Simulation summary

Compound  Theory  Phonon-limited mean free path of electrons at 300 K [nm]  Phonon-limited resistivity at 300 K [μΩ cm]
L21 Rh₂MnGe  phonons alone in PBEsol, with the spins held in order, at 300 K  7.9  23.58